Computed values

pristine (-111) facet of m-HfO₂, I atom (bonded to Hf, and to Hf of the surface; I-Hf 2.95 Å, I-surface Hf 3.03 Å) of intact adsorbed HfI4, coverage 0.76 per nm² by HSE06 ΔSCF on r2SCAN+rVV10 geometries (remark: its lab check passed, but had no case like this) => I 3d5/2 binding energy (referenced to the vacuum level of the adsorbate-free surface, calibrated to one measured line) 624.58 eV
(100)-oriented Si₀.₅Ge₀.₅ with a bare surface (tilted dimers, p(2×2) superstructure), I atom (bonded to Si) of intact adsorbed SiH2I2, coverage 0.82 per nm² by r2SCAN ΔSCF on r2SCAN+rVV10 geometries (remark: its lab check passed, but had no case like this; one random arrangement of the alloy; at best metastable, as a reacted form is lower; less sure, as electrons probably drifted into a level that the hole pulls down) => I 3d5/2 binding energy (referenced to the vacuum level of the adsorbate-free surface, calibrated to one measured line) 625.70 eV